{"formula": "gas-phase reaction VF4 + H2O → VF3(OH) + HF", "xc": "ωB97M(2)//PBE0-D3(BJ)", "remark": "not checked against measurements; the barrier from the reactants' complex may be much higher", "enthalpy of activation, ΔH‡, at T = 298 K for a single step, with separated reactants as the zero of enthalpy [kJ mol⁻¹]": 22.4}
{"formula": "gas-phase reaction SiBr4 + H2S → SiBr3(SH) + HBr", "xc": "PBE0-D3(BJ)", "remark": "not checked against measurements; the barrier from the reactants' complex may be much higher", "enthalpy of activation, ΔH‡, at T = 298 K for a single step, with separated reactants as the zero of enthalpy [kJ mol⁻¹]": 124.2, "activation entropy at 298 K and 1 bar for a single step, relative to separated reactants [J/(mol K)]": -136}
{"formula": "the gas-phase reaction CH3CH2I → C2H4 + HI", "xc": "optB88-vdW//PBE0-D3(BJ)", "remark": "the same calculation in ωB97M-V missed its lab check on main-group barriers", "single-step activation enthalpy at 298 K [kJ mol⁻¹]": 187.4}
{"formula": "gas-phase addition reaction of WO2Cl2 with Si2H6 giving WO(SiH3O)(SiH3)Cl2", "xc": "PW6B95-D3(BJ)//ωB97X-D3(BJ)", "remark": "not checked against measurements", "ΔH‡ (298 K, singlet path, vs. separated reactants) [kJ mol⁻¹]": 100.2}